First-principles data

Calculations on LaSbSc in P4/nmm, No. 129 with r2SCAN+rVV10 yield a La 5d partial density of states at the Fermi level per eV per La atom of 0.46, a La 4f partial density of states at the Fermi level per eV per La atom of 0.067, a Sc 3d partial density of states at the Fermi level per eV per Sc atom of 0.95, a Sb 5s partial density of states at the Fermi level per eV per Sb atom of 0.007 and a Sb 5p partial density of states at the Fermi level per eV per Sb atom of 0.062.
With r2SCAN, we obtain for LaMg11Rh in C2/m, No. 12 a real part ε1 of the complex permittivity for 633 nm light of -15 and an imaginary part of the relative permittivity at 633 nm of 18.
Calculations on Ca3In4Al2 in C2/m with r2SCAN yield a N(EF) of 0.42 per eV per atom.
With HSE06, we obtain for AuScAs2O7 in C2 a calculated VBM–CBM gap of 3.21 eV.
Calculations on Ba2LaZn2TaO8 in P4/mmm with r2SCAN shifted to the HSE06 gap yield a static refractive index n(0) of 2.08, an ion-clamped dielectric constant of 4.32, a refractive index at 589 nm of 2.13, a long-wavelength Δn of 0.029, a birefringence Δn at 589 nm of 0.028 and an absorption threshold for vertical transitions at α = 1 μm⁻¹ of 4.08 eV.
Calculations on N6NpU2 in C2/m, No. 12 with r2SCAN yield an electron effective mass m* of 1.60 m_0.
With r2SCAN, we obtain for Ag2HfZn3 in P4/mmm, No. 123 an ε2 at 3 eV excluding the intraband (Drude) term of 9.1 and an ε2 at 5 eV excluding the intraband (Drude) term of 5.7.
With r2SCAN, we obtain for Sr3Mg2Sn4 in C2/m a Mg–Sn nearest-neighbor distance of 2.88 Å and a Sr–Sn nearest-neighbor distance of 3.33 Å.